Computed values

According to r2SCAN+rVV10 with HSE06 band edges, Hf3AlN(001) deposited on KH(100) (remark: this method failed a lab check: a barrier's change between two metals on one substrate) has an electron barrier of 0.359 eV and a hole barrier of 4.15 eV.
At the r2SCAN+rVV10 with HSE06 band edges level, monolayer ZrSe2 on Sc(0001) (remark: the sheet didn't stay whole; this method failed a lab check: a barrier's change between two contacts, against spectra) shows an electron barrier of 0.286 eV and a hole barrier of 0.756 eV.